crystal	symmetry	method	result
WMo2Te6	P3m1	r2SCAN+rVV10	number of electrons in occupied 5p states per Te atom 4.1; centre of gravity of the occupied Te 5p states with respect to the top of the valence band -3.12 eV
C12H7Br3O	P-1	r2SCAN+rVV10	number of electrons in occupied 2p states per C atom 2.7; centre of gravity of the occupied C 2p states with respect to the top of the valence band -4.75 eV; number of electrons in occupied 1s states per H atom 0.7; centre of gravity of the occupied H 1s states with respect to the top of the valence band -5.68 eV; number of electrons in occupied 2p states per O atom 4.3; centre of gravity of the occupied O 2p states with respect to the top of the valence band -4.89 eV
Mn₈MoZr₃	P1	DFT-r2SCAN	number of electrons in occupied 4d states per Zr atom 3.2; occupied Zr 4d band center relative to the Fermi level -1.81 eV; number of electrons in occupied 4d states per Mo atom 5.5; occupied Mo 4d band center relative to the Fermi level -1.60 eV; number of electrons in occupied 3d states per Mn atom 5.6; occupied Mn 3d band center relative to the Fermi level -2.83 eV
ScZr₃	Imm2	DFT-r2SCAN	number of electrons in occupied 3d states per Sc atom 1.8; occupied Sc 3d band center relative to the Fermi level -1.07 eV; number of electrons in occupied 4d states per Zr atom 3.1; occupied Zr 4d band center relative to the Fermi level -1.29 eV
Sc2IrGa3	P63/mmc	DFT-r2SCAN	number of electrons in occupied 3d states per Sc atom 1.8; occupied Sc 3d band center relative to the Fermi level -2.06 eV; number of electrons in occupied 5d states per Ir atom 8.0; occupied Ir 5d band center relative to the Fermi level -3.20 eV; number of electrons in occupied 4s states per Ga atom 1.0; occupied Ga 4s band center relative to the Fermi level -7.37 eV
AuHfPdPt	I4̄m2	DFT-r2SCAN	number of electrons in occupied 5d states per Au atom 9.6; occupied Au 5d band center relative to the Fermi level -5.31 eV
Cu₂In₂Sn	C2/c	DFT-r2SCAN	number of electrons in occupied 3d states per Cu atom 9.7; occupied Cu 3d band center relative to the Fermi level -3.46 eV; number of electrons in occupied 5s states per In atom 1.3; occupied In 5s band center relative to the Fermi level -5.33 eV; number of electrons in occupied 5p states per In atom 2.1; occupied In 5p band center relative to the Fermi level -3.43 eV
GaAl14Si	Amm2	DFT-r2SCAN	number of electrons in occupied 3p states per Si atom 2.7; occupied Si 3p band center relative to the Fermi level -4.26 eV
CaLa2Si6	P6/mmm	DFT-r2SCAN	number of electrons in occupied 5d states per La atom 2.3; occupied La 5d band center relative to the Fermi level -2.65 eV; number of electrons in occupied 4f states per La atom 0.2; occupied La 4f band center relative to the Fermi level -1.33 eV; number of electrons in occupied 3p states per Si atom 2.9; occupied Si 3p band center relative to the Fermi level -3.95 eV
Pd₃PtSe₄	P4₂/m	DFT-r2SCAN	number of electrons in occupied 4d states per Pd atom 9.0; occupied Pd 4d band center relative to the Fermi level -2.30 eV; number of electrons in occupied 5d states per Pt atom 8.8; occupied Pt 5d band center relative to the Fermi level -2.19 eV; number of electrons in occupied 4p states per Se atom 4.3; occupied Se 4p band center relative to the Fermi level -3.43 eV
Au₃Ba₂PdZn₄	P4̄m2	DFT-r2SCAN	number of electrons in occupied 5p states per Ba atom 6.0; occupied Ba 5p band center relative to the Fermi level -13.76 eV; number of electrons in occupied 4d states per Pd atom 9.7; occupied Pd 4d band center relative to the Fermi level -2.71 eV; number of electrons in occupied 5d states per Au atom 9.8; occupied Au 5d band center relative to the Fermi level -4.85 eV
In₄O₇Rb₂	P3̄1m	DFT-r2SCAN	number of electrons in occupied 4p states per Rb atom 5.9; centre of gravity of the occupied Rb 4p states with respect to the top of the valence band -9.62 eV; number of electrons in occupied 5s states per In atom 0.6; centre of gravity of the occupied In 5s states with respect to the top of the valence band -4.19 eV; number of electrons in occupied 5p states per In atom 0.8; centre of gravity of the occupied In 5p states with respect to the top of the valence band -2.41 eV
AsBa₂Pt₆Sn	C2/m	DFT-r2SCAN	number of electrons in occupied 5p states per Ba atom 6.0; occupied Ba 5p band center relative to the Fermi level -13.45 eV; number of electrons in occupied 5d states per Pt atom 9.1; occupied Pt 5d band center relative to the Fermi level -3.13 eV; number of electrons in occupied 5s states per Sn atom 1.4; occupied Sn 5s band center relative to the Fermi level -8.50 eV
Ba₃O₉Rh₂Ru	R3m	DFT-r2SCAN	number of electrons in occupied 2p states per O atom 5.0; centre of gravity of the occupied O 2p states with respect to the top of the valence band -3.58 eV
Cl₆In₃La	P2₁/c	r2SCAN+rVV10	number of electrons in occupied 5d states per La atom 1.5; number of electrons in occupied 4f states per La atom 0.2; centre of gravity of the occupied La 4f states with respect to the top of the valence band -2.22 eV; number of electrons in occupied 5s states per In atom 1.9; centre of gravity of the occupied In 5s states with respect to the top of the valence band -1.97 eV; number of electrons in occupied 5p states per In atom 0.8
Hf3S	Cmcm	DFT-r2SCAN	number of electrons in occupied 5d states per Hf atom 3.1; occupied Hf 5d band center relative to the Fermi level -2.24 eV; number of electrons in occupied 3p states per S atom 4.4; occupied S 3p band center relative to the Fermi level -6.46 eV
CaLa4Y3Te8	R-3m	r2SCAN+rVV10	number of electrons in occupied 5d states per La atom 2.3; number of electrons in occupied 4f states per La atom 0.2; occupied La 4f band center relative to the Fermi level -2.01 eV; number of electrons in occupied 4d states per Y atom 2.2; number of electrons in occupied 5s states per Te atom 1.6; occupied Te 5s band center relative to the Fermi level -12.54 eV
Al₂NiZr	Pnma	DFT-r2SCAN	number of electrons in occupied 4d states per Zr atom 3.1; occupied Zr 4d band center relative to the Fermi level -2.16 eV; number of electrons in occupied 3d states per Ni atom 8.9; occupied Ni 3d band center relative to the Fermi level -2.45 eV; number of electrons in occupied 3p states per Al atom 2.4; occupied Al 3p band center relative to the Fermi level -3.34 eV
FeGa₄Y	P2₁/m	DFT-r2SCAN	number of electrons in occupied 4p states per Ga atom 2.1; occupied Ga 4p band center relative to the Fermi level -3.58 eV
InK₄Np₃Se₈	R3̄m	r2SCAN+rVV10	number of electrons in occupied 5f states per Np atom 4.2; occupied Np 5f band center relative to the Fermi level -0.49 eV; number of electrons in occupied 4p states per Se atom 4.8; occupied Se 4p band center relative to the Fermi level -2.64 eV
InMn₅Pd₆	P2/m	DFT-r2SCAN	number of electrons in occupied 5p states per In atom 2.6; occupied In 5p band center relative to the Fermi level -3.82 eV
O₄TeZn	C2/c	DFT-r2SCAN	number of electrons in occupied 2p states per O atom 5.1; centre of gravity of the occupied O 2p states with respect to the top of the valence band -2.53 eV
CuF₆HgNi	P4₂nm	r2SCAN+U	number of electrons in occupied 3d states per Cu atom 9.1; centre of gravity of the occupied Cu 3d states with respect to the top of the valence band -3.17 eV; number of electrons in occupied 5d states per Hg atom 9.9; centre of gravity of the occupied Hg 5d states with respect to the top of the valence band -4.14 eV; number of electrons in occupied 3d states per Ni atom 8.1; centre of gravity of the occupied Ni 3d states with respect to the top of the valence band -2.03 eV
AsLa₆P₂Se₃	C2/m	r2SCAN+rVV10	number of electrons in occupied 5d states per La atom 2.0; number of electrons in occupied 4f states per La atom 0.2; occupied La 4f band center relative to the Fermi level -2.40 eV; number of electrons in occupied 4s states per As atom 1.4; occupied As 4s band center relative to the Fermi level -10.54 eV; number of electrons in occupied 4p states per As atom 3.7
La12In3Ga	P4/mmm	DFT-r2SCAN	number of electrons in occupied 5p states per In atom 2.1; occupied In 5p band center relative to the Fermi level -1.20 eV; number of electrons in occupied 4s states per Ga atom 1.2; occupied Ga 4s band center relative to the Fermi level -5.63 eV; number of electrons in occupied 4p states per Ga atom 2.1; occupied Ga 4p band center relative to the Fermi level -1.18 eV
BaZn4Sn12	Im-3	DFT-r2SCAN	number of electrons in occupied 5p states per Sn atom 2.8; occupied Sn 5p band center relative to the Fermi level -2.77 eV
LiLuMnO₃	Cmcm	r2SCAN+U	number of electrons in occupied 2p states per O atom 5.1; centre of gravity of the occupied O 2p states with respect to the top of the valence band -3.24 eV
Au₂CaGa₂Zn₂	R3̄m	DFT-r2SCAN	number of electrons in occupied 5d states per Au atom 9.6; occupied Au 5d band center relative to the Fermi level -5.42 eV; number of electrons in occupied 3d states per Zn atom 10; occupied Zn 3d band center relative to the Fermi level -7.58 eV; number of electrons in occupied 4s states per Ga atom 1.5; occupied Ga 4s band center relative to the Fermi level -6.53 eV
InPdTi₂	P4/mmm	DFT-r2SCAN	number of electrons in occupied 3d states per Ti atom 2.9; occupied Ti 3d band center relative to the Fermi level -1.64 eV; number of electrons in occupied 4d states per Pd atom 9.2; occupied Pd 4d band center relative to the Fermi level -3.82 eV; number of electrons in occupied 5s states per In atom 1.1; occupied In 5s band center relative to the Fermi level -6.37 eV
In7Sn3Bi2	P2/m	DFT-r2SCAN	number of electrons in occupied 5p states per Sn atom 2.3; occupied Sn 5p band center relative to the Fermi level -3.10 eV; number of electrons in occupied 6s states per Bi atom 1.8; occupied Bi 6s band center relative to the Fermi level -10.86 eV; number of electrons in occupied 6p states per Bi atom 3.1; occupied Bi 6p band center relative to the Fermi level -2.77 eV
Br₁₂CaSr₅	C2/m	r2SCAN+rVV10	number of electrons in occupied 4p states per Br atom 5.8; centre of gravity of the occupied Br 4p states with respect to the top of the valence band -1.22 eV
Na2CoTeO6	Cc	r2SCAN+U	number of electrons in occupied 2p states per O atom 5.0; centre of gravity of the occupied O 2p states with respect to the top of the valence band -2.30 eV